{"formula": "lanthanum yttrium scandium oxide (LaY2ScO6)", "sg": "P3m1", "xc": "WC", "mean electron mass [electron masses]": 1.21}
{"formula": "RbOH", "sg": "P21/m", "case": "+1.5% biaxial strain parallel to (010)", "xc": "DFT (LDA)", "mean electron mass [electron masses]": 0.40}
{"formula": "GeSi9", "sg": "R3m", "xc": "GFN1-xTB (tight binding)", "mean electron mass [electron masses]": 0.34}
{"formula": "SnSi4C5", "sg": "I-4m2", "case": "+1.5% biaxial strain parallel to (100)", "xc": "GFN1-xTB (tight binding)", "mean electron mass [electron masses]": 0.45}